First-principles data

crystal	space group	system	method	shortest Zr–N separation, defect charge +1 [angstrom]	displacement of Zr from the lattice site in charge state +1 [angstrom]	shortest Zr–N separation, defect charge 0 [angstrom]	displacement of Zr from the lattice site in charge state 0 [angstrom]	shortest Zr–N separation, defect charge -1 [angstrom]	displacement of Zr from the lattice site in charge state -1 [angstrom]
ordered Sc0.125Al0.875N	Cm	Zr substituting for Al (Zr_Al), ordered alloy, Wyckoff position 2a, coordinated by 4 N at an average distance of 1.91 Å	DD-RSH-CAM	2.00	0.10	2.04	0.15	2.05	0.21